Calculated properties

hexagonal antiperovskite Ba3SbN (P6_3/mmc, No. 194), Tm atom occupying a Ba lattice site, in the growth that favours it most | r2SCAN+rVV10 with HSE06 band edges (remark: further charges may be stable) | charge-state +1 formation energy (EF at the VB maximum): 0.72 eV